Simulation summary

Crystal; Symmetry; Method; Remark; Result
Bi3ScO7; C2221, orthorhombic; r²SCAN + SOC; The undoped crystal's own electrons and holes change the coefficient by 10 μV/K or more up to 10²⁰ per cm³ at 300 K, up to 10²¹ at 600 K and up to 10²¹ at 900 K, and the second set's often at heavier doping and lower temperature too. Those values, of which some even have their sign reversed, hang on the overlap, and on giving electrons and holes the same relaxation time. r2SCAN can close a real gap. HSE06 gives these bands a gap of 0.12 eV; "undoped conductivity over relaxation time (a, 300 K) 12 ×10¹⁸ per Ω m s; undoped conductivity over relaxation time (a, 600 K) 20 ×10¹⁸ per Ω m s; undoped conductivity over relaxation time (a, 900 K) 29 ×10¹⁸ per Ω m s; undoped conductivity over relaxation time (b, 300 K) 3.8 ×10¹⁸ per Ω m s; undoped conductivity over relaxation time (b, 600 K) 6.2 ×10¹⁸ per Ω m s; undoped conductivity over relaxation time (b, 900 K) 8.4 ×10¹⁸ per Ω m s"
Ag2Ga2Te3S; C2, monoclinic; r²SCAN + SOC; The undoped crystal's own electrons and holes change the coefficient by 10 μV/K or more up to 10¹⁸ per cm³ at 900 K, and the second set's often at heavier doping and lower temperature too. Those values hang on the gap, and on giving electrons and holes the same relaxation time. r2SCAN usually makes a gap too narrow. HSE06 gives these bands a gap of 1.32 eV; "undoped conductivity over relaxation time (600 K) 0.00064 ×10¹⁸ per Ω m s; undoped conductivity over relaxation time (900 K) 0.021 ×10¹⁸ per Ω m s"
BaLaCuTeS2; Cmcm; r²SCAN + SOC; The undoped crystal's own electrons and holes change the coefficient by 10 μV/K or more up to 10¹⁸ per cm³ at 900 K, and the second set's often at heavier doping and lower temperature too. Those values hang on the gap, and on giving electrons and holes the same relaxation time. r2SCAN usually makes a gap too narrow. HSE06 gives these bands a gap of 1.60 eV; "undoped conductivity over relaxation time (600 K) 6.6e-05 ×10¹⁸ per Ω m s; undoped conductivity over relaxation time (900 K) 0.0052 ×10¹⁸ per Ω m s"
KPrTe2; R-3m, rhombohedral; HSE06; -; "undoped conductivity over relaxation time (a, 900 K) 0.00012 ×10¹⁸ per Ω m s; undoped conductivity over relaxation time (c, 900 K) 4.4e-05 ×10¹⁸ per Ω m s"
stannite-type Cu2ZnSnSe4; -; r²SCAN + SOC; The undoped crystal's own electrons and holes change the coefficient by 10 μV/K or more up to 10¹⁹ per cm³ at 300 K, up to 10²⁰ at 600 K and up to 10²⁰ at 900 K, and the second set's often at heavier doping and lower temperature too. Those values, of which some even have their sign reversed, hang on the gap, and on giving electrons and holes the same relaxation time. r2SCAN usually makes a gap too narrow. HSE06 gives these bands a gap of 0.57 eV; "undoped conductivity over relaxation time (a, 300 K) 0.62 ×10¹⁸ per Ω m s; undoped conductivity over relaxation time (a, 600 K) 2.0 ×10¹⁸ per Ω m s; undoped conductivity over relaxation time (a, 900 K) 4.6 ×10¹⁸ per Ω m s; undoped conductivity over relaxation time (c, 300 K) 0.51 ×10¹⁸ per Ω m s; undoped conductivity over relaxation time (c, 600 K) 1.7 ×10¹⁸ per Ω m s; undoped conductivity over relaxation time (c, 900 K) 3.6 ×10¹⁸ per Ω m s"
Ba4O3; P-43m; r²SCAN + SOC; The undoped crystal's own electrons and holes change the coefficient by 10 μV/K or more up to 10¹⁸ per cm³ at 300 K, up to 10¹⁹ at 600 K and up to 10²⁰ at 900 K, and the second set's often at heavier doping and lower temperature too. Those values, of which some even have their sign reversed, hang on the gap, and on giving electrons and holes the same relaxation time. r2SCAN usually makes a gap too narrow. HSE06 gives these bands a gap of 0.46 eV; "undoped conductivity over relaxation time (300 K) 0.013 ×10¹⁸ per Ω m s; undoped conductivity over relaxation time (600 K) 0.76 ×10¹⁸ per Ω m s; undoped conductivity over relaxation time (900 K) 3.6 ×10¹⁸ per Ω m s"
Cu2GaAlTe4; I-42m, tetragonal; HSE06 + SOC; -; "undoped conductivity over relaxation time (a, 600 K) 0.00084 ×10¹⁸ per Ω m s; undoped conductivity over relaxation time (a, 900 K) 0.029 ×10¹⁸ per Ω m s; undoped conductivity over relaxation time (c, 600 K) 0.00070 ×10¹⁸ per Ω m s; undoped conductivity over relaxation time (c, 900 K) 0.023 ×10¹⁸ per Ω m s"
CdInSbSe; R3m; r²SCAN + SOC; The undoped crystal's own electrons and holes change the coefficient by 10 μV/K or more up to 10¹⁸ per cm³ at 300 K, up to 10¹⁹ at 600 K and up to 10²⁰ at 900 K, and the second set's often at heavier doping and lower temperature too. Those values, of which some even have their sign reversed, hang on the gap, and on giving electrons and holes the same relaxation time. r2SCAN usually makes a gap too narrow. HSE06 gives these bands a gap of 0.18 eV; "undoped conductivity over relaxation time (a, 300 K) 0.49 ×10¹⁸ per Ω m s; undoped conductivity over relaxation time (a, 600 K) 1.4 ×10¹⁸ per Ω m s; undoped conductivity over relaxation time (a, 900 K) 2.5 ×10¹⁸ per Ω m s; undoped conductivity over relaxation time (c, 300 K) 0.20 ×10¹⁸ per Ω m s; undoped conductivity over relaxation time (c, 600 K) 0.80 ×10¹⁸ per Ω m s; undoped conductivity over relaxation time (c, 900 K) 1.7 ×10¹⁸ per Ω m s"